Calculated properties

Task: estimate the LDA result for YbCo₂ [Fd-3m, no. 227] (+3% biaxial strain in the (001) plane) (remark: doubtful).
Answer: energy relative to the unstrained structure 8.338 meV per atom and direction-averaged in-plane stress σip (positive for tension) 3.517 GPa

Task: estimate the HSE06+D3 result for BaO₄Br₂ [Ccce, no. 68] (remark: without LO-TO splitting).
Answer: maximum zone-center phonon frequency (no LO-TO splitting) 782 cm⁻¹

Q: What does r2SCAN give for Ba2Se2S [P-1]?
A: The transverse sound velocity vt of the polycrystalline aggregate is 1.811 km s⁻¹ and the ΘD (elastic) is 188.1 K.

Task: estimate the HSE06+D3 result for ordered In₀.₅Ga₀.₅S₀.₇₅Se₀.₂₅ [P3m1, no. 156] (at 4.5 GPa).
Answer: a 3.668 Å, unit-cell edge length c 15.33 Å, theoretical density 5.059 g cm⁻³, average nearest-neighbor distance ⟨dNN⟩ 2.422 Å, minimum first-shell distance around Ga 2.339 Å and longest Ga bond length in the first coordination shell 2.418 Å